Calculated properties

Calculations on Pb8S5Se3 in Cm (Cm order with 42% unlike pairs) with DFT-r2SCAN (remark: doubtful) yield an orientationally averaged effective hole mass (harmonic average) of 0.147 m_e.